Calculated properties

Formula  Symmetry  System  Theory  Remark  Result
Pd<sub>2</sub>PtAu<sub>7</sub>Ag  Cm, No. 8  -  GGA-PBEsol  -  D(E) averaged from about 0.4 eV below to about 0.4 eV above E<sub>F</sub> 0.406 states/eV per atom; mixing enthalpy with respect to C2/m Pd<sub>2</sub>Au<sub>8</sub>Ag and C2/m Pd<sub>2</sub>Pt<sub>8</sub>Ag 11.86 meV atom⁻¹
ordered LaSe<sub>0.5</sub>S<sub>0.5</sub>  P4/mmm, No. 123  P-for-S substitution (P<sub>S</sub>), 1 out of 8  r2SCAN meta-GGA  -  D(E) averaged from about 0.4 eV below to about 0.4 eV above E<sub>F</sub> 0.565 states/eV per atom
Pd<sub>7</sub>Ag<sub>6</sub>  R-3m, No. 166  -  r2SCAN meta-GGA  doubtful  D(E) averaged from about 0.4 eV below to about 0.4 eV above E<sub>F</sub> 0.486 states/eV per atom
Re<sub>3</sub>SnS<sub>4</sub>Te<sub>4</sub>  R3m, No. 160  As-for-S substitution (As<sub>S</sub>) (next to 3 Re), 1 out of 16  rev-vdW-DF2  -  D(E) averaged from about 0.4 eV below to about 0.4 eV above E<sub>F</sub> 0.426 states/eV per atom
Hf<sub>4</sub>NiSn  P4/mcc, No. 124  -  r²SCAN+rVV10  -  D(E) averaged from about 0.4 eV below to about 0.4 eV above E<sub>F</sub> 0.983 states/eV per atom
Cr3Al  Pm-3n  Pb substituting for Al, 1 in 8  mBEEF  -  D(E) averaged from about 0.4 eV below to about 0.4 eV above E<sub>F</sub> 0.692 states/eV per atom
Ni<sub>7</sub>Si  Fm-3m, No. 225  neutral C interstitial defect (C<sub>i</sub>), supercell size: 32 atoms  r²SCAN-L  -  D(E) averaged from about 0.4 eV below to about 0.4 eV above E<sub>F</sub> 1.091 states/eV per atom; electron spin polarization in an energy window around E<sub>F</sub> -38.09 %; largest atomic spin magnetic moment 0.598 μB
Mg<sub>3</sub>GaSn<sub>4</sub>  Pmmm, No. 47  Si-for-Ga substitution (Si<sub>Ga</sub>), 1 out of 4  r²SCAN-L  -  D(E) averaged from about 0.4 eV below to about 0.4 eV above E<sub>F</sub> 0.439 states/eV per atom